1. rhombohedral scandium sesquioxide [R-3c]: DFT (r2SCAN) density 3.92 g/cm³, energy above competing phases 37 meV/atom, cohesive energy 7.14 eV/atom [observed: Sc2O3 (Ia-3): density = 3.864 g/cm³ (powder, given as specific gravity), cohesive energy = 7.07 eV per atom (heats of formation)]
2. cubic YSb(100) on cubic Ge(100): r2SCAN+rVV10 shortest distance across 2.77 Å, interface dipole -0.512 eV